Calculated properties

DFT (PBE) predicts that C2 Ta1 W1 in P-6m2 (remark: doubtful) has a mean density of states in a window of roughly ±0.4 eV centred on EF of 0.383 states/eV per atom.
DFT (r2SCAN) predicts that a V_Sn⁰ center (site 1 of 2) in Ge1 Si5 Sn2 in R3m (32-atom host supercell) has a mean density of states in a window of roughly ±0.4 eV centred on EF of 0.112 states/eV per atom.
DFT (r2SCAN) predicts that a Nb_Ta center (site 3 of 3) in Hf2 N6 Ta3 Zr1 in P3m1 (16.7% Nb-doped) has a mean density of states in a window of roughly ±0.4 eV centred on EF of 0.292 states/eV per atom.
DFT (PBEsol) predicts that C4 Nb1 Ti3 in Pmmm has a mean density of states in a window of roughly ±0.4 eV centred on EF of 0.246 states/eV per atom.